Simulation summary

Q: What does DFT-PBEsol give for the (100) surface of DyFe4Si2 (space group P42/mnm) (3.5 Å film)?
A: The γ_surf is 2.45 J/m².

Task: estimate the DFT-PBEsol result for neutral Au_Sn in AgAu3Sn (space group C2/c) (30-atom simulation cell).
Answer: average DOS within approximately ±0.4 eV of the Fermi level 0.302 states/eV per atom

Q: What does DFT-HSE06 give for neutral H_i in LiSrCrF6 (space group P312) (27-atom simulation cell) (remark: doubtful)?
A: The calculated max. energy gap near EF is 3.065 eV.

Q: What does G0W0+BSE give for K3ScF6 (space group C2/m)?
A: The Eb^exc of the direct-exciton ground state is 3.151 eV, the lowest optically allowed excitonic transition energy is 7.623 eV and the refractive index at λ = 589 nm from the Bethe–Salpeter equation is 1.434.

Task: estimate the DFT-r2SCAN result for the (100) surface of UIr2Ge2 (space group P4/nmm) (8.3 Å film) (remark: not the ground state; doubtful).
Answer: E_vac − EF 4.35 eV

Q: What does TM give for neutral Ga_i in Zr6NiGa2 (space group P-62m) (27-atom supercell, referenced to the pure elements) (remark: doubtful: it includes the strain energy of another functional's geometry)?
A: The energy of formation is 0.48 eV.

Task: estimate the r²SCAN+D3(BJ) result for neutral Nb_Te in Nb3Te2 (space group I4/mmm) (25-atom cell, Te-rich growth conditions).
Answer: energy of formation 3.33 eV

Q: What does DFT-PBEsol give for NbTi5Si6 (space group Immm)?
A: The average DOS within approximately ±0.4 eV of the Fermi level is 0.595 states/eV per atom.

Q: What does SevenNet-l3i5 (machine-learned potential) give for Cs2TeCl4I2 (space group I4/mmm)?
A: The V/N is 39.6 Å³/atom.

Task: estimate the r²SCAN+rVV10 result for neutral Al_Ru in RuCuAl4 (space group I4/mmm) (24-atom supercell, referenced to the pure elements).
Answer: energy of formation 2.78 eV

Task: estimate the DFT-HSE06 result for Bi_In in face-centered tetragonal In (1 in every 32 substituted).
Answer: average DOS within approximately ±0.4 eV of the Fermi level 0.373 states/eV per atom

Task: estimate the DFT-r2SCAN result for a free-standing 2D crystal of VSb3Se8 (space group R-3m) (2L).
Answer: E_vac − EF 5.61 eV

Task: estimate the HSEsol result for a slab model of the (001) surface of PtCu4 (~7 Å thick, outermost Cu replaced by Co).
Answer: E_vac − EF 4.60 eV

Q: What does DFT (LDA) give for TiFePt2 (space group P4/mmm)?
A: The average DOS within approximately ±0.4 eV of the Fermi level is 0.661 states/eV per atom, the spin polarization near EF is -69.46 % and the largest on-site spin moment is 2.161 μ_B.

Q: What does DFT-r2SCAN give for the (001) surface of alpha-Cu3V2O8 (space group P-1) (thickness t = 6.1 Å)?
A: The largest on-site spin moment is 0.660 μ_B.

Q: What does DFT-HSE06 give for Sn_Zr in Pb3Zr2TiO9 (space group Cm) (1 in every 6 substituted)?
A: The calculated max. energy gap near EF is 3.776 eV and the calculated energy of the lowest unoccupied state relative to the highest occupied state is 3.776 eV.

Q: What does DFT-PBEsol give for Co_Ni (next to 3 Ni, 6 Ru and 5 Si) in RuNiSi (space group P3m1) (1 in every 12 substituted)?
A: The ΔE_sub is 0.02 eV.

Task: estimate the DFT-PBEsol result for Mg4Pt5Al (space group P4/mmm).
Answer: average DOS within approximately ±0.4 eV of the Fermi level 0.246 states/eV per atom

Task: estimate the r²SCAN+D3(BJ) result for the (111) surface of La6CSb2 (space group Fm-3m) (thickness t = 11.5 Å).
Answer: average DOS within approximately ±0.2 eV of the Fermi level 1.134 states/eV per atom

Q: What does DFT-HSE06 give for Ru_Ti in Ti2C (space group I4_1/amd) (1 in every 16 substituted) (remark: doubtful: it includes the strain energy of another functional's geometry)?
A: The ΔE_sub is 1.64 eV.

Task: estimate the DFT-r2SCAN result for the (100) surface of V8Au (space group I4/mmm) (thickness t = 4.4 Å).
Answer: average DOS within approximately ±0.2 eV of the Fermi level 1.115 states/eV per atom

Q: What does r²SCAN+D3(BJ) give for neutral Ag_i in Ca5Ag3 (space group Fmmm) (32-atom cell, Ag-rich growth conditions) (remark: doubtful: it includes the strain energy of another functional's geometry)?
A: The energy of formation is 0.44 eV.

Q: What does SCAN+rVV10 give for a neutral Mn interstitial in Zr6MnSi2 (space group P31m) (27-atom cell)?
A: The average DOS within approximately ±0.4 eV of the Fermi level is 0.848 states/eV per atom.

Task: estimate the B1WC result for Sb_Te (site 2 of 4) in Hg2ZnSTe2 (space group Cm) (1 in every 12 substituted) (remark: doubtful).
Answer: calculated max. energy gap near EF 0.277 eV and calculated energy of the lowest unoccupied state relative to the highest occupied state 0.277 eV